DFT results

* monoclinic TiSr2GeO6 [#12], same cell size and shape as Sr2TiSnO6: HSE06 mean nearest-neighbour (NN) spacing 2.130 Å, average distance from the Ge site to its 6 nearest neighbors 1.958 Å
* AgSn3 [P4/mmm]: PBEsol mean nearest-neighbour (NN) spacing 3.082 Å, average distance from the Sn site to its 12 nearest neighbors 3.281 Å